Formula, Symmetry, Method, Excess enthalpy over a mechanical mixture of I41/a SnGeO₄ and I41/a SnSiO₄ [meV/atom]
ordered Sn₀.₅Si₀.₂₅Ge₀.₂₅O₂, I4̄, PBE, 4.584